Computed values

Q: What does r2SCAN+rVV10 give for the (10-10) face of Co2CdF6 in P-31m (13.4 Å film) (remark: doubtful: it includes the strain energy of another functional's geometry)?
A: The E_surf is 1.0 J m⁻².

Q: What does SevenNet-0 (machine-learned potential) give for CuLaO3 in P2_1/c (remark: without LO-TO splitting)?
A: The top zone-centre optical mode is 597 cm-1.

Q: What does r²SCAN give for Cl_O (site 1 of 3) in PbHfCa2O6 in P2_1/c (1 in 24)?
A: The cell length a is 5.681 Å, the b is 5.912 Å, the c lattice constant is 9.895 Å, the avg. dopant–NN distance (3 neighbors) is 2.558 Å and the ΔV/V (per-atom volumes) is 3.847 %.

Task: estimate the HSE06 result for Zn2Ba2O2SeTe in P3m1.
Answer: cell length a 4.249 Å, c lattice constant 12.57 Å, density ρ 5.440 g/cc, mean NN distance 2.247 Å and shortest interatomic distance 1.891 Å

Q: What does r²SCAN give for the (110) face of FeCrVSi in F-43m (8.0 Å film) (remark: doubtful)?
A: The near-Fermi-level density of states (DOS, window half-width ≈ 0.2 eV) is 0.591 states/eV per atom, the spin polarization P close to the Fermi level is -20.22 % and the maximum spin magnetic moment on a single atom is 3.221 Bohr magnetons.

Q: What does r²SCAN give for YScNb2O8 in P2?
A: The average bond length from Nb to its 6 closest atoms is 2.016 Å.

Task: estimate the LDA result for the (100) face of VLaO4 in P4/nbm (8.6 Å film) (remark: doubtful: it includes the strain energy of another functional's geometry).
Answer: E_surf 0.7 J m⁻²

Q: What does HSE06 give for the (110) face of ZnNiY2 in Fm-3m (12.1 Å film)?
A: The calculated Eg is 0.0 eV.